r²SCAN+D3(BJ)-ATM run on Ga4NP2As (space group #156), neutral Ga_i, 32-atom supercell finished: mean density of states in a window of roughly ±0.4 eV centred on EF = 0.095 states/eV per atom
r²SCAN+SOC run on Pt8W (space group #139) finished: mean density of states in a window of roughly ±0.4 eV centred on EF = 0.789 states/eV per atom
r2SCAN meta-GGA run on Nb2CN (space group #187), neutral V_Nb (next to 6 N), 32-atom supercell finished: mean density of states in a window of roughly ±0.4 eV centred on EF = 0.387 states/eV per atom
GAM run on Au (space group #139), Cd_Au, substituted fraction x = 1/36 finished: mean density of states in a window of roughly ±0.4 eV centred on EF = 0.267 states/eV per atom
TASK run on Nb5Ta2Ti (space group #139) finished: mean density of states in a window of roughly ±0.4 eV centred on EF = 1.391 states/eV per atom
LDA+SOC run on Rh3Pu (space group #221) finished: mean density of states in a window of roughly ±0.4 eV centred on EF = 2.288 states/eV per atom
r²SCAN+rVV10 run on Zn9AgIr2 (space group #123) finished: mean density of states in a window of roughly ±0.4 eV centred on EF = 0.278 states/eV per atom
GGA-PBEsol run on CuBa2O3 (space group #71), Sb_Cu, substituted fraction x = 1/5 (remark: doubtful: the average over energy may be far from the value at the Fermi level itself, and can even change the other way) finished: mean density of states in a window of roughly ±0.4 eV centred on EF = 0.123 states/eV per atom
GGA-PBEsol run on InNi2U2 (space group #127) finished: mean density of states in a window of roughly ±0.4 eV centred on EF = 2.426 states/eV per atom, largest on-site spin moment = 1.013 μ_B
DFT-LDA run on Bi5Cu2O12 (space group #12), neutral V_Bi (site 2 of 3), 38-atom supercell finished: mean density of states in a window of roughly ±0.4 eV centred on EF = 0.503 states/eV per atom, net μ_spin per cell = 0.000 μ_B, largest on-site spin moment = 0.000 μ_B
GGA-PBEsol run on In2Sr4N (space group #141), P_N, substituted fraction x = 1/4 finished: mean density of states in a window of roughly ±0.4 eV centred on EF = 0.521 states/eV per atom
r2SCAN meta-GGA run on GaMo2W (space group #131) finished: mean density of states in a window of roughly ±0.4 eV centred on EF = 0.400 states/eV per atom, GH = 134.3 GPa, Young's modulus E in the Hill approximation = 342.6 GPa, stiffness matrix element C11 = 474.9 GPa, stiffness matrix element C12 = 150.8 GPa, stiffness matrix element C13 = 135.4 GPa
rVV10 run on Zr5P2S4 (space group #166), As_P, substituted fraction x = 1/6 finished: mean density of states in a window of roughly ±0.4 eV centred on EF = 0.391 states/eV per atom
r2SCAN meta-GGA run on HfCoF6 (space group #225), neutral Co_i, 32-atom supercell finished: mean density of states in a window of roughly ±0.4 eV centred on EF = 0.494 states/eV per atom, spin polarization near EF = -99.96 %, net μ_spin per cell = 13 μ_B, largest on-site spin moment = 2.444 μ_B
HSE06 hybrid DFT run on BiCu2La5 (space group #140), Sn_Bi, substituted fraction x = 1/4 finished: mean density of states in a window of roughly ±0.4 eV centred on EF = 0.897 states/eV per atom
BEEF-vdW run on Al2Y3 (space group #127), neutral V_Y (6-fold site), 30-atom supercell finished: mean density of states in a window of roughly ±0.4 eV centred on EF = 1.258 states/eV per atom
WC run on V5Hf (space group #10) finished: mean density of states in a window of roughly ±0.4 eV centred on EF = 1.581 states/eV per atom
HSE06 hybrid DFT run on PtRhMo2 (space group #25), neutral V_Mo (site 2 of 2), 32-atom supercell finished: mean density of states in a window of roughly ±0.4 eV centred on EF = 0.570 states/eV per atom
HSE06 hybrid DFT run on Al4AgPd3Y2 (space group #115), neutral V_Al (site 2 of 3), 30-atom supercell finished: mean density of states in a window of roughly ±0.4 eV centred on EF = 0.477 states/eV per atom
r²SCAN+rVV10 run on Cr2MoZrC2 (space group #99) finished: mean density of states in a window of roughly ±0.4 eV centred on EF = 0.579 states/eV per atom
optPBE-vdW run on Pt2B (space group #194), In_Pt, substituted fraction x = 1/16 finished: mean density of states in a window of roughly ±0.4 eV centred on EF = 0.409 states/eV per atom
r2SCAN meta-GGA run on TiIrCo2 (space group P4/mmm) finished: mean density of states in a window of roughly ±0.4 eV centred on EF = 0.994 states/eV per atom
DFT-LDA run on VMo7 (space group P4/mmm) finished: mean density of states in a window of roughly ±0.4 eV centred on EF = 0.587 states/eV per atom
r2SCAN meta-GGA run on Al2Cu2NiRhHf2 (space group #115), neutral Hf_Rh, 32-atom supercell finished: mean density of states in a window of roughly ±0.4 eV centred on EF = 0.548 states/eV per atom
r2SCAN meta-GGA run on AuMg2 (space group #62), neutral V_Mg (site 2 of 2), 24-atom supercell finished: mean density of states in a window of roughly ±0.4 eV centred on EF = 0.323 states/eV per atom
HSE06 hybrid DFT run on Ta2Co (space group I4/mcm), Pb substituting for Ta, 6.25% Pb finished: mean density of states in a window of roughly ±0.4 eV centred on EF = 0.642 states/eV per atom
GGA-PBEsol run on InRu3Y4 (space group #123) finished: mean density of states in a window of roughly ±0.4 eV centred on EF = 0.561 states/eV per atom
r2SCAN meta-GGA run on NiPd2Zn3 (space group P4/mmm) finished: mean density of states in a window of roughly ±0.4 eV centred on EF = 0.284 states/eV per atom
HSE06 hybrid DFT run on LaIrGe2Si (space group I4mm), neutral Si-on-Ge antisite, 25-atom cell finished: mean density of states in a window of roughly ±0.4 eV centred on EF = 0.258 states/eV per atom
r2SCAN meta-GGA run on Al6Ru5 (space group #12), neutral V_Al (6-fold site), 33-atom supercell finished: mean density of states in a window of roughly ±0.4 eV centred on EF = 0.724 states/eV per atom
GGA-PBEsol run on AuCu3-type Sn3La finished: mean density of states in a window of roughly ±0.4 eV centred on EF = 0.561 states/eV per atom
r²SCAN+SOC run on Hg2Rh (space group #123), Zn_Hg, substituted fraction x = 1/16 finished: mean density of states in a window of roughly ±0.4 eV centred on EF = 0.384 states/eV per atom